Computed values

MnFe$_2$S$_4$ [I$\bar{4}$], start: r²SCAN by G0W0@r2SCAN → band gap by G0W0 from r2SCAN 1.54 eV, least direct gap within one spin by G0W0 from r2SCAN 1.96 eV, splitting of the conduction edge between the spins by G0W0 from r2SCAN 0.14 eV, splitting of the valence edge between the spins by G0W0 from r2SCAN 0.42 eV